According to an independent-particle absorption spectrum (r2SCAN+D3, shifted to HSE06's gap), SrAlSiH in P-3m1 (remark: by direct transitions alone, 0.14 eV above the indirect gap) has a photon energy at α = 1 × 10⁴ cm⁻¹ of 0.85 eV. At the perturbation theory (PBEsol) level, AgTmTe2 (silver thulium telluride) in P-3m1, #164 shows an ε_inf specified in the AMSET settings of 15.4. According to r2SCAN, from the optical spectrum, Ta3N4 (tantalum nitride) in Amm2, #38 has a Drude plasma energy ħω_p of 3.13 eV. At the r²SCAN level, BaZnSb2 (barium zinc antimonide) in I4/mmm, #139 shows a net spin moment of 0.00 μB/atom. According to Boltzmann equation in PET-MAD, on a structure that the potential relaxed and DFT didn't, Zn2Pt3O8 in C2/m (temperature: 300) has a directionally averaged lattice contribution to the thermal conductivity at room temperature (MLFF + BTE) of 31.08 W/mK, a BTE-calculated κ_latt in the direction of easiest heat flow at room temperature (ML interatomic potential) of 44.68 W/mK, a Boltzmann-transport lattice thermal conductivity κl along the poorest-conducting direction at room temperature from a machine-learned force field of 8.59 W/mK, a lattice thermal conductivity anisotropy ratio κ_max/κ_min at room temperature (BTE, machine-learned potential) of 5.20, an average lattice thermal conductivity without isotope scattering at room temperature from the Boltzmann transport equation with a machine-learned interatomic potential of 31.70 W/mK and a MLIP-BTE average phonon linewidth normalized by frequency at room temperature of 0.8 %. According to r²SCAN, the Ta-W compound Ta2W in I4/mmm, #139 has a fraction of incident solar radiation absorbed by a flat surface of 37 %, a localized surface plasmon resonance quality factor −ε1/ε2 at 633 nm of 0.00, a reflectance at 633 nm of 52 % and a VLT of a 10 nm film of 24 %. At the r2SCAN+rVV10 level, CsCuCdS2 in P3m1 shows a calculated minimum direct energy gap of 0.66 eV. At the GGA-PBE level, the Sr-Mg-Ag compound Sr2Mg3Ag in R-3m, #166 (wavelength: 300, thickness: 10) shows a minimum plasma energy over polarizations of 4.03 eV, a reflectance at 300 nm of 43 %, a localized surface plasmon resonance quality factor −ε1/ε2 at 300 nm of 0.63, a lightness index L* of 91, a CIELAB a* of -3 and a b* value of 16. According to Boltzmann equation in PET-MAD, on a structure that the potential relaxed and DFT didn't, ScNaGeO4 in Pnma, #62 (temperature: 300) has a relative coherence contribution to the lattice thermal conductivity at room temperature (BTE, machine-learned potential) of 7 %, a fractional four-phonon scattering rate Γ4/Γ_tot of heat-carrying phonons at room temperature from the Boltzmann transport equation (BTE) using an ML interatomic potential of 5 % and a phonon mean free path at 50% cumulative lattice thermal conductivity at room temperature (BTE, machine-learning potential) of 17.3 nm. At the r²SCAN level, Tc2RuP4 (technetium ruthenium phosphide) in C2/m, #12 shows a net spin moment of 0.00 μB/atom. At the r²SCAN level, LiAgSe (lithium silver selenide) in P4/nmm, #129 shows a V/N of 19.6 Å^3/atom. At the r2SCAN+rVV10 level, zeta-V2O5 in C2/m, #12 shows a crystal density of 3.54 g/cm³, a ΔE vs. competing phases of 32 meV per atom and a cohesive energy of 5.92 eV/atom. In the lab, V2O5 (Pmmn) shows a density of 3.35 g/cm³ (298 K) and a cohesive energy of 5.6292 eV per atom (0 K). At the HSE06+D3 level, SnBaSb2Te5 in P3m1, #156 shows a ΔEf of -0.54 eV/atom. According to the learned potential PET-MAD, at its own relaxed structure and not DFT's, Be4Ti2N5 in R-3m has a MLIP-relaxed volume of 8.03 Å^3/atom, a MLFF-predicted E_form after MLFF relaxation of -1.347 eV/atom and a MLIP energy above competing phases (MLIP-relaxed structures) of 104 meV per atom. At the an independent-particle absorption spectrum (r2SCAN, shifted to HSE06's gap) level, ordered Zr0.5Ti0.5O2 in I41/amd, #141 shows a photon energy at α = 1 × 10⁴ cm⁻¹ of 5.56 eV, a high-frequency dielectric constant ε∞ in the independent-particle approximation of 4.41, a zero-frequency birefringence at the independent-particle level of 0.135, an independent-particle refractive index in the long-wavelength limit of 2.10, a refractive-index anisotropy Δn at 589 nm (when below the direct energy gap) of 0.145 and an index of refraction at λ = 589 nm (if hν is below the direct bandgap) of 2.15. In the lab, Zr0.5Ti0.5O2 (Pbcn) shows a refractive index of 2.2 (film, at 500 nm). According to r²SCAN, In2K2SiS4 in P21212, #18 has a ΔEf of -0.96 eV/atom. According to r2SCAN+rVV10, Cs2GeSbAs in P-1, #2 has a ΔEf of -0.51 eV/atom. At the r²SCAN level, Ca2MgIn3 in P4/mmm shows a net spin moment of 0.00 μB/atom. According to r2SCAN+rVV10, KCo2Sb2 (potassium cobalt antimonide) in I4/mmm, #139 has a maximum magnetic moment on an individual atom of 1.58 μ_B, a μ_0M_s of 0.00 T, an absolute value of the spin polarization at EF of 0.0 % and an energetic preference for ferromagnetism over the lowest-lying alternative ordering of -50 meV per magnetic atom. According to r²SCAN, HfTa15O35 (hafnium tantalum oxide) in Pm, #6 has a net spin moment of 0.00 μB/atom. According to r²SCAN, MgPt4AlSi (magnesium platinum aluminum silicide) in P4/mmm, #123 has a ρph(300 K) along the best-conducting direction (r2SCAN) of 3.61 uOhm cm, a resistivity ratio of the least conductive to the most conductive direction at the r2SCAN level of 1.56, an electrical resistivity due to phonon scattering at 77 K, calculated with Ziman's formula and the r2SCAN functional of 0.82 uOhm cm, a phonon-limited (1/ρ)(dρ/dT) at room temperature from r2SCAN of 0.366 % per K, a r2SCAN Drude scattering time τ at room temperature of 22.8 fs and a ħω_p (r²SCAN) of 6.73 eV. At the r2SCAN's bands fitted to HSE06's (with spin-orbit coupling) level, Pd2ICl3 in P1 (temperature: 300, bands: hse06, doping: 19) shows an Eg used (HSE06+SOC, < 0 for band overlap) of 1.33 eV. According to HSE, Li2SiB2O6 in Fdd2, #43 has a calculated energy gap of 8.47 eV. According to r2SCAN, Reuss's bound at 300 K, the Tm-Cd-Zn compound Tm2Cd2Zn15 in R-3m, #166 has a BR (300 K, r2SCAN) of 86 GPa. According to r²SCAN, SrLiH2F in P-3m1, #164 has a V/N of 11.0 Å^3/atom. At the r²SCAN level, LiNO2 in Imm2, #44 shows a modulus of rigidity (G) of 21.1 GPa and a Young modulus of 54.3 GPa. According to r²SCAN, antiperovskite Sr3SnO in Pm-3m has a V/N of 27.3 Å^3/atom. At the an optimally tuned hybrid (PBE-based) level, KCdSb (potassium cadmium antimonide) in P63/mmc, #194 shows a tuned percentage of short-range HF exchange of 31.8 % and a spatial spread of the Wannier orbital on which the hybrid functional is tuned of 4.24 Å². According to r2SCAN+rVV10, LuScW2N6 (lutetium scandium tungsten nitride) in R3, #146 (remark: without LO-TO splitting) has an ω_max(Γ) of 973 cm⁻¹. At the HSE level, Zn2ScGaO5 (zinc scandium gallium oxide) in R3m, #160 shows a ΔEf of -2.26 eV/atom. According to GW (G0W0@r2SCAN), chalcopyrite AlAgS2 in I-42d, #122 (start: r²SCAN) has a calculated energy gap of 3.44 eV. As measured, it has a band gap of 3.13 eV (chalcopyrite). According to anisotropic Eliashberg theory in PBEsol, the Ta-Be compound Ta2Be in I4/mcm, #140 has a critical temperature within the anisotropic Migdal–Eliashberg formalism of 2.5 K.